Simulation summary

amorphous oxide with a metal composition of In:Ga:Zn = 1:2:1, Ga atom (bonded to 5 O; 3.89 Å from the defect) at an O vacancy (charge +2; the missing O was bonded to 2 In and 1 Ga; nearest metals In at 2.4 Å, Ga at 2.6 Å, Ga at 2.8 Å, In at 3.0 Å and Ga at 3.2 Å) by r2SCAN (remark: such values missed their lab check; a learned potential made the glass) => ⁷¹Ga quadrupolar coupling constant C_Q -12.7 MHz, EFG asymmetry parameter η 0.41